DFT results

A C atom (in C5HF6O2; bonded to 3 F and C; one of 2 alike) of reacted hexafluoroacetylacetone (enol) (split into C5HF6O2 (on Ti) and H (on O)) on bare rutile TiO2(110) (coverage 0.87 per nm²) was studied in PBEsol ΔSCF on r2SCAN+rVV10 geometries (remark: its lab check passed, but had no case like this; other products may be lower), where its E_B(C 1s) (adsorbate-free surface E_vac = 0, calibrated to one experimental line) equals 297.63 eV. Within PBEsol ΔSCF on r2SCAN+rVV10 geometries, a C atom (in C2F3O2; bonded to 3 F and C) of reacted CF3COOH (split into C2F3O2 (on Hf) and H (on O)) on clean monoclinic HfO2(-111) surface (surface concentration Γ = 0.76 nm⁻²) (remark: its lab check passed, but had no case like this; other products may be lower) is found to have an E_B(C 1s) (adsorbate-free surface E_vac = 0, calibrated to one experimental line) of 297.30 eV.